First-principles data

Q: What does B3LYP give for HfZr5S2Se10 (space group P1) (remark: doubtful: it includes the strain energy of another functional's geometry)?
A: The mixing enthalpy with respect to P31m Zr3SSe5 and P31m Hf3SSe5 is 0.137 meV per atom.

Task: estimate the vdW-DF-cx result for Hf5ZrS2Se10 (space group P1) (remark: doubtful: it includes the strain energy of another functional's geometry).
Answer: mixing enthalpy with respect to P31m Zr3SSe5 and P31m Hf3SSe5 -0.155 meV per atom

Q: What does r²SCAN+D3(BJ) give for Hf3Zr3S2Se10 (space group Cm)?
A: The mixing enthalpy with respect to P31m Zr3SSe5 and P31m Hf3SSe5 is 0.782 meV per atom.